DFT results

When Ce-doped rocksalt Zn$_{0.67}$Mg$_{0.33}$O with Ce on 2.08% of cation sites and charge-compensating cation vacancies on 2.08% (stress-free, one quasi-random Zn30Mg16CeO48 cell) is calculated with r2SCAN+rVV10, the effective coordination number of Zn is 5.9, the mean bond length of Zn is 2.126 Å, the effective coordination number of Mg is 5.9, the mean bond length of Mg is 2.101 Å, the effective coordination number of Ce is 5.9 and the mean bond length of Ce is 2.216 Å.
We ran r2SCAN+rVV10 on calcium-doped ZnS, rocksalt phase, doping level 50% of cation sites (stress-free, one quasi-random Zn24Ca24S48 cell) and found that its effective coordination number of Zn is 4.4, its mean bond length of Zn is 2.477 Å, its effective coordination number of Ca is 5.8, its mean bond length of Ca is 2.788 Å, its effective coordination number of S is 4.7 and its mean bond length of S is 2.605 Å.
We ran r2SCAN+rVV10 on calcium-doped ZnS, rocksalt phase, doping level 41.7% of cation sites (stress-free, one quasi-random Zn28Ca20S48 cell) and found that its effective coordination number of Zn is 4.4, its mean bond length of Zn is 2.451 Å, its effective coordination number of Ca is 5.8, its mean bond length of Ca is 2.785 Å, its effective coordination number of S is 4.4 and its mean bond length of S is 2.551 Å.
We ran r2SCAN+rVV10 on magnesium-doped ZnS, rocksalt phase, doping level 25% of cation sites (stress-free, one quasi-random Zn36Mg12S48 cell) and found that its effective coordination number of Zn is 5.9, its mean bond length of Zn is 2.528 Å, its effective coordination number of Mg is 6.0, its mean bond length of Mg is 2.573 Å, its effective coordination number of S is 5.9 and its mean bond length of S is 2.538 Å.
When Zn-doped antipolar orthorhombic Pbca Hf$_{0.5}$Zr$_{0.5}$O$_{2}$ with 3.12% Zn on the cation sites and 1.56% charge-compensating O vacancies on the O sites (clamped to the polar phase's (111) plane at -2% biaxial strain, in its own lowest orientation, one quasi-random Zr16Hf15ZnO63 cell) is calculated with r2SCAN+rVV10, the effective coordination number of Zn is 5.7, the mean bond length of Zn is 2.116 Å, the effective coordination number of Hf is 6.7, the mean bond length of Hf is 2.116 Å, the effective coordination number of Zr is 6.8 and the mean bond length of Zr is 2.136 Å.
We ran r2SCAN+rVV10 on Y-doped zinc-blende Zn$_{0.67}$Mg$_{0.33}$O (12.5% of cation sites) with 6.25% compensating cation vacancies (stress-free, one quasi-random Zn23Mg16Y6O48 cell) and found that its effective coordination number of Zn is 4.0, its mean bond length of Zn is 1.973 Å, its effective coordination number of Mg is 4.0, its mean bond length of Mg is 1.959 Å, its effective coordination number of Y is 4.5 and its mean bond length of Y is 2.207 Å.